Simulation summary

| Crystal | Space group | Theory | Result |
|---|---|---|---|
| rhombohedral thallium bismuth disulfide | R3m | r2SCAN, averaged at 300 K | average effective mass of holes 0.30 m_0 |
| trigonal Zn₂SrP₂ | P-3m1 | r2SCAN, averaged at 300 K | average effective mass of holes 0.38 m_0 |
| tetragonal NiCs₂O₂ | I4/mmm | r2SCAN+rVV10, averaged at 300 K | average effective mass of holes 6.54 m_0 |
| monoclinic TlSeH | P2₁/m | r2SCAN, averaged at 300 K | average effective mass of holes 0.34 m_0 |
| tetragonal Ba₂TeO₅ | P4/mmm | a calculation of effective masses (r2SCAN on HSE06's structure, without spin-orbit coupling) | average effective mass of holes 2.52 m_0; m*_DOS,e 0.49 m_0; m*e along the lightest axis 0.46 m_0; effective electron mass mn* in the direction of largest mass 0.56 m_0; energy separation to the next conduction band at the CBM 1.87 eV; hole DOS mass 3.28 m_0 |
| tetragonal TlCuSi₂P₄ | I-4 | a calculation of effective masses (r2SCAN on HSE06's structure, without spin-orbit coupling) | average effective mass of holes 0.59 m_0; m*_DOS,e 0.41 m_0; m*e along the lightest axis 0.29 m_0; effective electron mass mn* in the direction of largest mass 0.92 m_0; energy separation to the next conduction band at the CBM 0.80 eV; hole DOS mass 0.73 m_0 |
| trigonal AlSr₂SbO₆ | P-3m1 | r2SCAN, averaged at 300 K | average effective mass of holes 1.57 m_0 |
| orthorhombic CdSbS₂Cl | Pnma | a calculation of effective masses (r2SCAN on HSE06's structure, without spin-orbit coupling) | average effective mass of holes 2.73 m_0; m*_DOS,e 1.15 m_0; m*e along the lightest axis 0.18 m_0; effective electron mass mn* in the direction of largest mass 4.82 m_0; energy separation to the next conduction band at the CBM 0.09 eV; hole DOS mass 4.26 m_0 |
| orthorhombic PbBaSi₂O₆ | Cmcm | r2SCAN, averaged at 300 K | average effective mass of holes 3.58 m_0 |
| 12R-PbI2 | R-3m | a calculation of effective masses (r2SCAN on HSE06+D3's structure, without spin-orbit coupling) | average effective mass of holes 0.74 m_0; m*_DOS,e 0.49 m_0; m*e along the lightest axis 0.27 m_0; effective electron mass mn* in the direction of largest mass 2.16 m_0; energy separation to the next conduction band at the CBM 0.21 eV; hole DOS mass 0.69 m_0 |
| triclinic Ga₄P₄Se₃S₁₃ | P1 | r2SCAN+rVV10, averaged at 300 K | average effective mass of holes 1.44 m_0 |
| alpha-mercury(I) molybdate | - | r2SCAN+rVV10, averaged at 300 K | average effective mass of holes 0.66 m_0 |
| tetragonal Cd₂RaAs₂ | I4/mmm | r2SCAN+rVV10, averaged at 300 K | average effective mass of holes 0.20 m_0 |
| monoclinic Ga₃AsS₃ | Pc | r2SCAN, averaged at 300 K | average effective mass of holes 1.28 m_0 |
| tetragonal SnAlNaS₄ | I-4 | r2SCAN+rVV10, averaged at 300 K | average effective mass of holes 3.66 m_0 |
| monoclinic Zr₂HfI₂Br₄ | Cm | r2SCAN, averaged at 300 K | average effective mass of holes 0.65 m_0 |
| trigonal CrLiSe₂ | P-3m1 | r2SCAN, averaged at 300 K | average effective mass of holes 1.46 m_0 |
| monoclinic CdCaSrO₃ | C2/m | a calculation of effective masses (r2SCAN on HSE06's structure, without spin-orbit coupling) | average effective mass of holes 1.71 m_0; m*_DOS,e 0.34 m_0; m*e along the lightest axis 0.33 m_0; effective electron mass mn* in the direction of largest mass 0.37 m_0; energy separation to the next conduction band at the CBM 3.53 eV; hole DOS mass 3.19 m_0 |
| trigonal Pb₂BaS₃ | P-3m1 | r2SCAN+rVV10, averaged at 300 K | average effective mass of holes 0.50 m_0 |
| TlPb4CuTe5 | I-4 | r2SCAN, averaged at 300 K | average effective mass of holes 0.646 m_0 |
| cubic AgLi₂Sb | F-43m | r2SCAN, averaged at 300 K | average effective mass of holes 0.21 m_0 |
| trigonal CaTl₂O₂ | P-3m1 | r2SCAN, averaged at 300 K | average effective mass of holes 1.74 m_0 |
| hexagonal lutetium triiodide | P6₃/mmc | r2SCAN+D4, averaged at 300 K | average effective mass of holes 1.12 m_0 |
| NaTlBi2S4 | C2/m | r2SCAN+rVV10, averaged at 300 K | average effective mass of holes 0.38 m_0 |
| tetragonal Zn₂SbI | P-4m2 | r2SCAN+rVV10, averaged at 300 K | average effective mass of holes 0.51 m_0 |
| M'-type yttrium orthotantalate | - | a calculation of effective masses (r2SCAN on HSE06's structure, without spin-orbit coupling) | average effective mass of holes 2.47 m_0; m*_DOS,e 3.08 m_0; m*e along the lightest axis 1.22 m_0; effective electron mass mn* in the direction of largest mass 2.60 m_0; energy separation to the next conduction band at the CBM 0.56 eV; hole DOS mass 2.60 m_0 |
| orthorhombic dipotassium triselenide | Cmc2₁ | r2SCAN, averaged at 300 K | average effective mass of holes 2.13 m_0 |
| MgCd3O4 | Pmn21 | a calculation of effective masses (r2SCAN on HSE06's structure, without spin-orbit coupling) | average effective mass of holes 2.55 m_0; m*_DOS,e 0.20 m_0; m*e along the lightest axis 0.20 m_0; effective electron mass mn* in the direction of largest mass 0.21 m_0; energy separation to the next conduction band at the CBM 4.02 eV; hole DOS mass 3.02 m_0 |
| monoclinic CuBaSi₂P₃ | P2₁/m | r2SCAN+rVV10, averaged at 300 K | average effective mass of holes 0.60 m_0 |
| orthorhombic TlLiO | Pmmn | r2SCAN, averaged at 300 K | average effective mass of holes 1.02 m_0 |
| monoclinic tritin tetraoxide | P2₁/c | r2SCAN+rVV10, averaged at 300 K | average effective mass of holes 1.59 m_0 |
| rhombohedral CdMgO₂ | R-3m | r2SCAN, averaged at 300 K | average effective mass of holes 1.34 m_0 |